Calculations on WZrLi2O6 (R3, #146) with r2SCAN meta-GGA yield a shear modulus G of 78 GPa and an elastic modulus of 192 GPa.

Calculations on Ga3PdSr (Cmcm, #63) with r2SCAN+rVV10 yield a shear modulus G of 43 GPa and an elastic modulus of 109 GPa.